ωB97M-V/SMD//B3LYP-D4 run on TS-2 of aqueous HF2⁻ attack cleaving the Ge–Ge bond in Ge(GeH3)(OH)2-GeH3, a germanium cluster model, 6 further explicit waters, etchant at 1 mol/L, associative path; at this point: Ge-Ge breaks finished: WBI of the Ge–Ge bond to the leaving group = 0.10, IAO partial charge of the central Ge = 1.36 e, intrinsic atomic orbital (IAO) charge of the departing germanium = -0.34 e
ωB97M-V/SMD//B3LYP-D4 run on transition state in the aqueous oxidation of the Ge-Ge bond of GeH(GeH3)2-GeH3 (a cluster model of germanium) by H2O2 with HF, 3 further explicit waters, etchant at 1 mol/L, its parts already together, one-step oxidation; at this point: 2 Ge-O bonds form, Ge-Ge breaks, O-O breaks and H transfer (remark: probably too high, as this functional overestimates saddles with a long O-O bond) finished: WBI of the Ge–Ge bond to the leaving group = 0.70, IAO partial charge of the central Ge = 0.12 e, intrinsic atomic orbital (IAO) charge of the departing germanium = 0.38 e, WBI of the forming Ge–O bond = 0.23
ωB97M-V/SMD//B3LYP-D4 run on transition state in the aqueous oxidation of the Ge-Ge bond of Ge(GeH3)3-GeH3 (a cluster model of germanium) by H2O2 with F⁻, 3 further explicit waters, etchant at 1 mol/L, its parts already together, one-step oxidation; at this point: 2 Ge-O bonds form, Ge-Ge breaks, O-O breaks and H transfer finished: WBI of the Ge–Ge bond to the leaving group = 0.77, IAO partial charge of the central Ge = -0.05 e, intrinsic atomic orbital (IAO) charge of the departing germanium = 0.42 e, WBI of the forming Ge–O bond = 0.18
ωB97M-V/SMD//B3LYP-D4 run on second transition state in the aqueous cleavage of the Ge-Ge bond of Ge(GeH3)(OH)2-GeH3 (a cluster model of germanium) by F⁻, 6 further explicit waters, etchant at 1 mol/L, associative path; at this point: Ge-Ge breaks finished: WBI of the Ge–Ge bond to the leaving group = 0.11, IAO partial charge of the central Ge = 1.35 e, intrinsic atomic orbital (IAO) charge of the departing germanium = -0.38 e
ωB97M-V/SMD//B3LYP-D4 run on third transition state in the aqueous oxidation of the Ge-Ge bond of GeH2(OH)-GeH3 (a cluster model of germanium) by H2SO5, 3 further explicit waters, etchant at 1 mol/L, its parts already together, multistep oxidation; at this point: 2 Ge-O bonds form, Ge-Ge breaks, O-O breaks and H transfer (remark: probably too high, as this functional overestimates saddles with a long O-O bond) finished: WBI of the Ge–Ge bond to the leaving group = 0.65, IAO partial charge of the central Ge = 0.81 e, intrinsic atomic orbital (IAO) charge of the departing germanium = 0.36 e, WBI of the forming Ge–O bond = 0.09